DFT results

* hexagonal MnFeGa intermetallic (space group P6₃/mmc), (101̄3) surface plane: r²SCAN E_surf 1.66 J/m^2